Calculated properties

Calculations on a top Hf atom (originally bonded to 5 F and 1 O) carrying 2 Br (the surface has 2 F fewer) on a-HfO2 with 6.7 F/nm² (1.19 nm² supercell) with r2SCAN+rVV10 (remark: a state may be metastable; one patch of a glass that a learned potential made; the surface is metastable, as it has a lower form) yield a Bader charge of the Hf atom of 2.71 e, a total Bader charge of the ligands of -1.25 e, an outward displacement of the Hf atom of 0.18 Å, a length of the Hf atom's shortest bond to the surface of 2.00 Å and a number of the Hf atom's remaining bonds to the surface of 5.